First-principles data

With r2SCAN+rVV10, we obtain for the reaction Sc (adatom) + Ga (top layer) → Sc (top layer) + Ga (adatom) (incorporation of an adatom) on bare GaN(101̄0) surface (cell cross-section 1.32 nm² parallel to the surface) a mean bond length ⟨d(Sc–host)⟩ in the adatom configuration of 2.04 Å and an avg. Sc-host bond distance (top-layer site) of 2.04 Å.